Computed values

Task: estimate the r2SCAN+SOC result for P substituting for Se (next to 1 Cd and 3 Hg) in Cd2Hg2Se3Te in P3m1 (1 in 12) (remark: doubtful: it includes the strain energy of another functional's geometry).
Answer: substitution energy 1.38 eV